Formula; Space group; System; Method; Remark; Result
L12 TiRh₃; -; molybdenum substituting for rhodium, 1 in every 24 substituted; r2SCAN; -; density of states within about 0.4 eV of the Fermi level 0.781 states/eV per atom
Ti₈C₃N₄; No. 12; phosphorus substituting for carbon (site 2 of 2), 1 in every 6 substituted; PBEsol; -; density of states within about 0.4 eV of the Fermi level 0.367 states/eV per atom
SrMg₂Rh₂; No. 139; calcium substituting for magnesium, 25% Ca substitution; LDA; -; density of states within about 0.4 eV of the Fermi level 0.553 states/eV per atom
Sr₂In; No. 157; -; r2SCAN; -; density of states within about 0.4 eV of the Fermi level 0.832 states/eV per atom
G-phase Ti₆Co₇Al₁₆; -; ruthenium substituting for cobalt (site 1 of 2), 1 in every 7 substituted; HSE06; -; "density of states within about 0.4 eV of the Fermi level 0.313 states/eV per atom; spin polarisation near the Fermi level -9.06 %; net spin moment of the cell 7.282 μB; largest spin moment on one atom 1.103 μB"
Co₇ReFe₈; No. 227; far configuration; r2SCAN+rVV10; -; "density of states within about 0.4 eV of the Fermi level 0.463 states/eV per atom; spin polarisation near the Fermi level -26.84 %; net spin moment of the cell 73.53 μB; largest spin moment on one atom 3.144 μB"
Hf₃Zr₃CN₃; No. 8; bismuth substituting for hafnium (next to 3 N), 1 in every 9 substituted; rev-vdW-DF2; -; density of states within about 0.4 eV of the Fermi level 0.450 states/eV per atom
BaPt4Al6; P-6m2; -; vdW-DF; -; density of states within about 0.4 eV of the Fermi level 0.360 states/eV per atom
CaCuAsF; P4/nmm; -; PBEsol+U; -; density of states within about 0.4 eV of the Fermi level 0.385 states/eV per atom
Ca₂RhIr₃Sn₄; No. 21; -; PBEsol; -; density of states within about 0.4 eV of the Fermi level 0.492 states/eV per atom
Sr₂Pd₄As₃; No. 119; gold substituting for palladium (3-fold site), 1 in every 20 substituted; LDA; -; density of states within about 0.4 eV of the Fermi level 0.422 states/eV per atom
beta′-Mg₉Si₅; -; nickel substituting for magnesium (11-fold site), 1 in every 18 substituted; LDA; -; density of states within about 0.4 eV of the Fermi level 0.257 states/eV per atom
Ta₃C₂; No. 166; scandium substituting for tantalum (6-fold site), 1 in every 21 substituted; HISS; -; density of states within about 0.4 eV of the Fermi level 0.229 states/eV per atom
SrCu2Si2; I4/mmm; Pt substituting for Cu, 1 in 10; PBEsol; -; density of states within about 0.4 eV of the Fermi level 0.356 states/eV per atom
Hf₂NbSiC₄; No. 26; neutral hafnium vacancy (site 1 of 2), supercell size: 32 atoms; r2SCAN; doubtful: the average over energy may be far from the value at the Fermi level itself, and can even change the other way; density of states within about 0.4 eV of the Fermi level 0.184 states/eV per atom
TaCo₂Cu; No. 123; -; HSE06; -; density of states within about 0.4 eV of the Fermi level 0.157 states/eV per atom
MgIn₃Ga₂O₈; No. 44; -; PBEsol; -; "density of states within about 0.4 eV of the Fermi level 0.091 states/eV per atom; energy of mixing from MgGa5O8 and MgIn5O8 in the F-43m structure 16.04 meV/atom"
Gd2BiO2; I4/mmm; F substituting for O, 10% F; PBEsol; -; "density of states within about 0.4 eV of the Fermi level 0.313 states/eV per atom; spin polarisation near the Fermi level -59.12 %; net spin moment of the cell 69.65 μB; largest spin moment on one atom 6.825 μB"
LiCu₈; No. 12; -; PBEsol; -; density of states within about 0.4 eV of the Fermi level 0.295 states/eV per atom
Mg₃YCu₈; No. 8; -; HSE06; -; density of states within about 0.4 eV of the Fermi level 0.384 states/eV per atom
LaCo; No. 166; -; MS-PBEl; -; density of states within about 0.4 eV of the Fermi level 1.451 states/eV per atom
Ba₂CaRuO₆; No. 225; tantalum substituting for calcium, 1 in every 4 substituted; PBEsol; not the ground state; "density of states within about 0.4 eV of the Fermi level 0.300 states/eV per atom; spin polarisation near the Fermi level 38.03 %; net spin moment of the cell 10.17 μB; largest spin moment on one atom 1.300 μB"
NbW₃S₃Se₅; No. 6; neutral sulfur vacancy (site 3 of 3), supercell size: 24 atoms; r2SCAN+SOC; -; density of states within about 0.4 eV of the Fermi level 0.291 states/eV per atom
MnFe₂Pd₂Ni₇; No. 115; cobalt substituting for palladium, 1 in every 8 substituted; r2SCAN; -; "density of states within about 0.4 eV of the Fermi level 0.534 states/eV per atom; spin polarisation near the Fermi level -47.53 %; net spin moment of the cell 65.18 μB; largest spin moment on one atom 3.881 μB"
CaNbIr2Al; I-4m2; Ge substituting for Al, 1 in 5; PBEsol; -; density of states within about 0.4 eV of the Fermi level 0.727 states/eV per atom
FeGa₅; No. 140; silicon substituting for gallium (2-fold site), 1 in every 20 substituted; HSE12s; -; "density of states within about 0.4 eV of the Fermi level 0.297 states/eV per atom; spin polarisation near the Fermi level -20.93 %; largest spin moment on one atom 3.026 μB"
SrCuMnSe3; P21/m; neutral Se vacancy (next to 3 Mn), 24-atom cell; EV93; -; "density of states within about 0.4 eV of the Fermi level 0.355 states/eV per atom; spin polarisation near the Fermi level 78.85 %; net spin moment of the cell 18.04 μB; largest spin moment on one atom 4.135 μB"
SrMgAgAl₂; No. 44; -; HSE06; -; density of states within about 0.4 eV of the Fermi level 0.409 states/eV per atom
RuSn5Pb3; P-62m; -; HISS; -; density of states within about 0.4 eV of the Fermi level 0.440 states/eV per atom
Pt₃TeS₅; No. 8; -; TM; -; density of states within about 0.4 eV of the Fermi level 0.170 states/eV per atom
ordered Ge₀.₅Si₅.₅C; No. 8; -; mBEEF; -; density of states within about 0.4 eV of the Fermi level 0.033 states/eV per atom
Ti₂W₇; No. 164; tantalum substituting for tungsten (next to 4 Ti and 10 W), 1 in every 28 substituted; LDA; -; density of states within about 0.4 eV of the Fermi level 0.739 states/eV per atom